DFT results

## Ge4Ir [No. 152]
AM05 results
near-Fermi-level density of states (DOS, window half-width ≈ 0.4 eV): 0.241 states/eV per atom

## Hf2PbS4Te4Zr, isolated sheet
r2SCAN meta-GGA results
near-Fermi-level density of states (DOS, window half-width ≈ 0.4 eV): 0.349 states/eV per atom
E_mix (reference: HfZrS2Te2 and HfPbS2Te2 sheets of the same type): -8.616 meV per atom

## Al4Au8Y [No. 2]
HSE06 hybrid DFT results
near-Fermi-level density of states (DOS, window half-width ≈ 0.4 eV): 0.287 states/eV per atom

## Au2In3Sn [P-4m2], neutral In-on-Au antisite, 24-atom cell
r2SCAN+rVV10 results
near-Fermi-level density of states (DOS, window half-width ≈ 0.4 eV): 0.330 states/eV per atom

## CaPtPdGa2 [I-4m2], Sn substituting for Ga, 1 in 10
HISS results
near-Fermi-level density of states (DOS, window half-width ≈ 0.4 eV): 0.395 states/eV per atom

## Au3MnPd12 [No. 123]
r2SCAN+rVV10 results
near-Fermi-level density of states (DOS, window half-width ≈ 0.4 eV): 1.014 states/eV per atom
largest atomic spin magnetic moment: 4.267 Bohr magnetons

## VMo8 [I4/mmm]
HSE06 hybrid DFT results
near-Fermi-level density of states (DOS, window half-width ≈ 0.4 eV): 0.453 states/eV per atom

## MnNi4Sc [No. 216]
vdW-DF2 results
near-Fermi-level density of states (DOS, window half-width ≈ 0.4 eV): 0.904 states/eV per atom
degree of spin polarisation around EF: -29.99 %
largest atomic spin magnetic moment: 3.628 Bohr magnetons

## Mo5TaTiW [No. 131]
LAK results
near-Fermi-level density of states (DOS, window half-width ≈ 0.4 eV): 0.629 states/eV per atom

## Sb3Se4 [No. 166], point defect Br_Se (3-fold site), substituted fraction x = 1/16
r2SCAN meta-GGA results
near-Fermi-level density of states (DOS, window half-width ≈ 0.4 eV): 0.410 states/eV per atom

## Ga3Ge2RuY3 [No. 157], neutral point defect V_Y, 27-site supercell
r2SCAN meta-GGA results
near-Fermi-level density of states (DOS, window half-width ≈ 0.4 eV): 0.388 states/eV per atom

## Ag2Cu [No. 129], point defect Pt_Ag (13-fold site), substituted fraction x = 1/16
SCAN+rVV10 results
near-Fermi-level density of states (DOS, window half-width ≈ 0.4 eV): 0.277 states/eV per atom